Simulation summary

According to mBJ, SiTe2 (space group I-42d) has a computed energy gap of 1.52 eV. According to r²SCAN, AlHI (space group Immm) (at the lattice parameters of InHI) (remark: doubtful: it relaxed to a cell whose proportions differ from the given one's by over 8%) has a computed energy gap of 1.86 eV. At the MS-PBEl level, RbHgBiCl6 (space group P312) shows a computed energy gap of 3.09 eV. At the r²SCAN level, WTa5C6 (space group C222) shows a computed energy gap of 0.00 eV. At the WC level, Ca3Ga3Si2TaO14 (space group P321) shows a computed energy gap of 4.08 eV. At the r2SCAN+SOC level, TiPd6In (space group P4/mmm) shows a computed energy gap of 0.00 eV. At the vdW-DF3-opt1 level, GaAuBi2 (space group R3m) shows a computed energy gap of 0.00 eV. At the LAK level, MgAlNS (space group P4/mmm) shows a computed energy gap of 0.88 eV. According to HISS, Ge3Ga3Sb3SeS2 (space group P31m) (uniaxial strain ε = +1% along [11-20]) has a computed energy gap of 1.05 eV. At the GGA-PBEsol level, Pb5SSe3Te (space group R3m) shows a computed energy gap of 0.27 eV. At the B3LYP level, Sr2Sn3O8 (space group C2/m) shows a computed energy gap of 4.23 eV. According to HSE, InGa5Sb6 (space group P3m1) has a computed energy gap of 0.44 eV. According to HSE06+D3(BJ), HfSSe (space group P3m1) (+2% biaxial strain in the (0001) plane) has a computed energy gap of 1.23 eV. At the HSE level, Ag5Y (space group P4/mmm) (at the lattice parameters of Mg5Y) shows a computed energy gap of 0.00 eV. According to HSE12s+SOC, Hf2Zr3Zn (space group P4/mmm) has a computed energy gap of 0.00 eV. According to HSE, Mo3Ge2Sn (space group P3m1) has a computed energy gap of 0.00 eV.